DFT results

crystal & space group & case & functional & remark & result \\
\hline
MgPt3(SO4)6 & R3 & - & DFT (r2SCAN) & - & average phonon frequency of the Mg atoms 276 cm-1; average phonon frequency of the Pt atoms 162 cm-1; average phonon frequency of the S atoms 671 cm-1; average phonon frequency of the O atoms 520 cm-1 \\
Sr2CoReO6 & R-3 & - & r2SCAN+U & - & average phonon frequency of the Sr atoms 120 cm-1; average phonon frequency of the Co atoms 206 cm-1; average phonon frequency of the Re atoms 196 cm-1; average phonon frequency of the O atoms 381 cm-1 \\
Si2Te3 & P-31m & T/K = 600 & r2SCAN+rVV10 & - & median group velocity of heat-carrying phonons along the direction of lowest thermal conductivity 1.1 km/s; median τ of heat-carrying phonons along the direction of lowest κ 17 ps \\
Mg2(BO3)F & Pnma & - & DFT (r2SCAN) & without LO-TO splitting & highest phonon wavenumber at q = 0 (without LO–TO splitting) 1433 cm-1 \\